| formula | case | theory | remark | result |
|---|---|---|---|---|
| gas-phase reaction Ge2H6 + HF → GeH3F + GeH4 | - | transition-state theory on CCSD(T)//PBE0-D3(BJ) | not checked against measurements; the barrier from the reactants' complex may be much higher | log10 of the rate per molecule in s⁻¹ under 100 Pa of the co-reactant (200 °C) -17.5; log10 of the rate per molecule in s⁻¹ under 100 Pa of the co-reactant (300 °C) -13.7; log10 of the rate per molecule in s⁻¹ under 100 Pa of the co-reactant (400 °C) -11.0 |
| the aqueous cleavage of the Zr-O bond of Zr(OH)2F-OZr(OH)3 (a cluster model of ZrO2) by OH⁻ | 3 further explicit waters, etchant at 1 mol/L, hydrolysis | LC-ωPBE-D3(BJ)/SMD//B3LYP-D4 | this method missed its lab check; the metal has fewer neighbors than in many solids, so may react far more easily than its film; the metal may hold too few waters; ωB97M-V's barriers on metals are below measured ones; forms with a further bridge, which can be much lower, were left out | Gibbs energy barrier at 25 °C (largest rise from the reactants or any minimum reached first) 55.1 kJ/mol; log10 of the Eyring rate per bond in s⁻¹ (25 °C, 1 mol/L of etchant) 3.1 |